{"formula": "C", "sg": "#227", "case": "point defect Na_{C}, overall spin moment 0 μB when the defect charge is +1, 1 μB when it is 0, metastable arrangement when it is 0", "xc": "DD-r²SCAN", "remark": "the spin is unsure; may be a broken-symmetry spin state", "trap level Et − Ev (+1/0) [eV]": 1.90, "trap depth Ec − Et (+1/0) [eV]": 3.69}
{"formula": "interstitial hydrogen near the interfaces of a Hf₀.₅Zr₀.₅O₂/SiO₂ bilayer dielectric on Si(001)", "case": "amorphous SiO₂ side, 1.3 Å from Si/SiO₂ interface 1 at the upper Si(001) face, +1 charge state bonded to 1 Si, -1 state to 1 Si", "xc": "HISS", "remark": "one site in one model; its rebonding leaves an atom further out short of a bond; not converged with the cell's size; the same calculation in HSE06 missed its lab check", "thermodynamic charge-state transition energy (+1/0) from the top of the silicon valence band [eV]": 0.41}